Pb3SnO (Pm-3m) was studied in MACE-MPA-0 (machine-learned potential) (remark: without LO-TO splitting), where its highest zone-center phonon equals 85 cm⁻¹.

Within PBE+D3(BJ), In4TeSeS2 (P3m1) (remark: doubtful: the gap is so narrow that the bands may be inverted) is found to have a hole mass (harmonic mean over directions) of 0.246 m_e.